Within r2SCAN+rVV10, the reaction HF(g) → HF(surface, split or whole) on rearranged form of fluorinated monoclinic HfO2(-111), with F, after adsorbing 6.1 HF per nm² (1.31 nm² cell) (remark: not checked against measurements; a rebuilt layer, which a real surface needn't reach) is found to have a mean ΔE_rxn from zero up to this coverage of -1.25 eV and an avg. reaction energy, initial coverage 4.6 nm⁻², final coverage as stated of -1.11 eV.
Within r2SCAN+rVV10, the band of the rock of CH3 bonded to C (mixed with the C-C stretch of CH3 bonded to C; one mode per cell) at the reacting site before the step (O)2Hf(NEtMe)2* + H2O → (O)2Hf(NEtMe)(OH)* + HNEtMe (earlier: Hf(NEtMe)4 binds at O-H and loses NEtMe as HNEtMe, then the grafted group loses NEtMe as HNEtMe to another O-H) on a-SiO₂ (4.1 OH/nm²) (1.5 nm² supercell) (remark: not checked against measurements; one small patch, and a learned potential made the glass) is found to have an out-of-plane IR intensity per cell of 35 km/mol.